Computed values

ZnGaInO$_4$ in P2/m, Si–vacancy defect pair (Si$_{Ga}$–V$_{Zn}$), Ga and Zn ordered in rows, charge -1, C1 symmetry, local vibrational mode: the 2nd highest of 4, mainly a stretch of O-Si | r2SCAN (remark: its lab check passed, but had no case like this) | isotopic shift Δν in the harmonic approximation (³⁰Si relative to ²⁸Si at the Si atom of the defect) -10.1 cm⁻¹ | ¹⁶O → ¹⁸O isotope shift of the harmonic frequency for an O atom 1.65 Å from the defect Si atom -24.3 cm⁻¹
benzene adsorbed on Si(100)-(2×1), with one OH and one H on each dimer, and every OH on the same side of the row, molecular adsorbate, areal density 0.85 nm⁻² | RPBE-D3//r²SCAN+rVV10 (remark: not checked against measurements) | electronic adsorption energy ΔE$_{ads}$, exothermic negative -0.40 eV
wurtzite AlN in P63mc, Mn on Al's site, in its lowest form at each charge | DD-r²SCAN (remark: not checked against measurements) | V$_{rel}$ (q = 0) 3.0 Å^3 | strain derivative of the formation energy in charge state 0 under tensile biaxial strain in the (001) plane -135 meV/% | dE_f/dε (uniaxial stress ∥ [100], tensile ε > 0, q = 0) -48 meV/%
ZrHfO$_4$ in Cmmm, Ga atom occupying a Zr lattice site | r²SCAN with HSE06 band edges + a polaron self-interaction correction (remark: this method missed its lab check on levels) | zero-phonon transition energy for electron capture by the q = 0 defect 4.54 eV | Franck-Condon shift d$_{FC}$ for capture of an electron by a center of charge 0 1.32 eV | average phonon energy for electron capture in charge state 0 49 meV | lower limit of the Huang-Rhys parameter for electron capture at q = 0 26.8 | classical electron capture barrier ΔE$_b$ (initial charge 0) 1.96 eV | emission FWHM at 300 K for electron capture in charge state 0 0.70 eV
V_OH defect (one H inside an O vacancy) in a-In-Ga-Zn-O with In:Ga:Zn = 5:1:6, charge +1, with H bonded to In at 1.89 Å, Zn at 1.99 Å, In at 2.40 Å, and 2.62 Å from the nearest O | r2SCAN (remark: a learned potential made the glass; this method's wavenumbers just missed their lab check) | highest H vibrational frequency in the harmonic approximation 1226 cm⁻¹ | QTAIM charge of H -0.47 e
the sublimation Os2(C5HF6N2)2(CO)6(s) → Os2(C5HF6N2)2(CO)6(g) (C5HF6N2 has SMILES FC(F)(F)c1cc(C(F)(F)F)[n-]n1), molecular crystal, space group P-421m, 2 formula units per primitive cell | r²SCAN-D4//rev-vdW-DF2 (remark: the same calculation in rev-vdW-DF2 missed its lab check on differences between like compounds) | magnitude of the static lattice energy (vibrations neglected) 125.4 kJ mol⁻¹ | Δ$_{sub}$H at 298 K 120.6 kJ mol⁻¹ | static sublimation energy (D4 dispersion term only) 84.6 kJ mol⁻¹
gas-phase dissociative electron attachment e⁻ + Rh(hfac)(cod) → Rh(hfac)⁻ + cod, cod: 1,5-cyclooctadiene, hfac: hexafluoroacetylacetonato | B2GP-PLYP-D3(BJ)//ωB97X-D3(BJ) (remark: not checked against measurements) | 0 K thermochemical threshold energy 2.81 eV
pristine ruthenium (0001) substrate, surface Ru atom (bonded to H and 9 Ru; level with the adsorbate-free surface's top heavy atom; one of 2 alike) beside the adsorbed product of the step Ru(EtCp)2 → C14H17Ru* + H* (Ru(EtCp)2 dissociates at a C-H bond of an ethyl's CH3), adsorbate coverage of 0.99 per nm² | RPBE ΔSCF on r²SCAN+rVV10 geometries (remark: its lab check passed, but had no case like this; the product may have lower forms) | binding energy E$_b$ of the ruthenium 3d5/2 level with respect to the Fermi energy after calibration to one experimental line 279.66 eV | ruthenium 3d5/2 core-electron binding energy shift (ΔCEBE) from the same level in the substrate -0.34 eV